[r²SCAN+rVV10] amorphous SiO2 with 4.1 OH per nm², reaction O-H* + SiH2(NEt2)2 → O-SiH2(NEt2)* + HNEt2 (first ligand exchange), 1.45 nm² cell (remark: one patch of a glass that a learned potential made): Si–O distance for the bond formed in the reaction, in the product = 1.68 angstrom, H–O distance for the bond formed in the reaction, in the product = 0.97 angstrom